Simulation summary

In experiments on Fe2N (ζ, Pbcn), the saturation moment per atom is 0.033 μB (0 K). trigonal Fe₂N (P3̄1m, #162) was studied in WC, where its magnetic moment equals 0.88 μB per atom.

Within HSE, YInRu2O7 (Imma) (remark: not the ground state) is found to have a magnetic moment of 0.36 μB per atom.

Within HSE03, tetragonal Fe₇Si (I4/mmm, #139) is found to have a magnetic moment of 2.32 μB per atom.

Within r²SCAN, tetragonal Sr₃ZrFe₂O₉ (P4/mmm, #123) is found to have a magnetic moment of 0.53 μB per atom.

tetragonal Ti₄CoCu (P4/mmm, #123) (under biaxial strain of +1% in the (110) plane) was studied in AM05, where its magnetic moment equals 0.03 μB per atom.

Experimentally, U3As4 (I-43d) has a saturation moment per atom of 0.733 μB (Th3P4 type). Within HSE, cubic U₃As₄ (I4̄3d, #220) is found to have a magnetic moment of 0.86 μB per atom.

Cr2TiTe2Se2 (Cm) (-1.5% uniaxial strain along [100]) was studied in SOGGA11, where its magnetic moment equals 0.89 μB per atom.

Within r²SCAN+D3(BJ), TiAlBr6 (R-3) is found to have a magnetic moment of 0.12 μB per atom.